Calculated properties

tetragonal Ag2 Ge1 Te4 Zn1 (I-4, no. 82), wavelength: 1150, thickness: 1500, diameter: 30, bias: 3, gap: HSE06, bands: hse06, hole mobility: 120 | AMSET (on HSE06's bands) (remark: with an input set by hand) | mobility of electrons in the photodiode 1848.3 cm²/(V s)
tetragonal O7 Si2 Sr2 Zn1 (P-421m, no. 113) | r²SCAN | bulk modulus 98 GPa